Calculated properties

Sc3In5 (space group Cmmm)
functional: PET-OMATPES, in a cluster expansion on structures that the potential relaxed and DFT didn't
energy of ordering from the cluster expansion of a machine-learned force field: 169 meV per atom